{"compound": "gas-phase dissociation AlH2(vinyl) → AlH(vinyl) + H", "method": "PBE0-D3(BJ)//ωB97X-D3(BJ)", "remark": "not checked against measurements", "BDE(0 K) [eV]": 3.41}
{"compound": "gas-phase dissociation Hf(tBu)Cl3 → Hf(tBu)Cl2 + Cl", "method": "ωB97M-V//ωB97X-D3(BJ)", "remark": "not checked against measurements", "BDE(0 K) [eV]": 5.43}
{"compound": "the gas-phase dissociation BMe2(PH3) → BMe(PH3) + CH3", "method": "r2SCAN-D4//ωB97X-D3(BJ)", "remark": "not checked against measurements; a ground state's spin is unsure", "BDE(0 K) [eV]": 3.60}
{"compound": "unimolecular decomposition of MoSCl3(g) to MoCl3(g) and S(g)", "method": "PBE0-D3(BJ)//ωB97X-D3(BJ)", "remark": "not checked against measurements", "BDE(0 K) [eV]": 3.96}